First-principles data

| Crystal | Symmetry | System | Theory | Remark | Formation energy E_f [eV] |
|---|---|---|---|---|---|
| Sc2AuAl3 intermetallic | No. 166 | neutral C at an interstitial site (C_{i}), 24-atom cell, from the pure elements | PET-OMat-S (machine-learned potential) | - | 1.39 |
| ZrTiGeSi3 | No. 20 | neutral Zr-on-Si antisite (Zr_{Si}) (14-fold site), 36-atom cell, from the pure elements | DFT-r2SCAN | - | 0.85 |
| hafnium manganese arsenide Hf6MnAs2 | No. 157 | neutral Hf vacancy (V_{Hf}) (14-fold site), 27-atom cell, from the pure elements | DFT-r2SCAN | doubtful: it includes the strain energy of another functional's geometry | 2.17 |
| rubidium silver cobalt chloride Rb2AgCoCl6 | No. 225 | neutral Ag-on-Rb antisite (Ag_{Rb}), 40-atom cell, from the pure elements | DFT-r2SCAN | - | 4.21 |
| scandium titanium bismuth antimonide Sc2Ti2BiSb | No. 107 | neutral Sb vacancy (V_{Sb}), 30-atom cell, from the pure elements | WC | doubtful: it includes the strain energy of another functional's geometry | 4.45 |
| niobium telluride Nb5Te | No. 65 | neutral Te vacancy (V_{Te}), 24-atom cell, Nb-rich | DFT-r2SCAN | - | 2.88 |
| Pb4Sn3S4Se3 | No. 8 | neutral Sn vacancy (V_{Sn}) (site 3 of 3), 42-atom cell, from the pure elements | DFT (LDA) | doubtful: it includes the strain energy of another functional's geometry | 1.66 |
| SrCuGaSi2 | I-4m2 | neutral Ga vacancy, 25-atom cell, from the pure elements | AM05 | doubtful: it includes the strain energy of another functional's geometry | 0.87 |
| CaMgLa2 intermetallic | No. 99 | neutral Ca-on-Mg antisite (Ca_{Mg}), 32-atom cell, from the pure elements | MACE-MPA-0 (machine-learned potential) | - | 0.47 |
| SrPd2Zn intermetallic | No. 12 | neutral Pd-on-Sr antisite (Pd_{Sr}) (20-fold site), 36-atom cell, from the pure elements | r2SCAN+SOC | doubtful: it includes the strain energy of another functional's geometry | 1.52 |
| SnGe2STe2 | No. 6 | neutral H at an interstitial site (H_{i}), 24-atom cell, from the pure elements | DFT-r2SCAN | - | 1.23 |
| Zr5Sn3C | P63/mcm | neutral Zr vacancy (17-fold site), 36-atom cell, from the pure elements | DFT-HSE06 | doubtful: it includes the strain energy of another functional's geometry | 4.42 |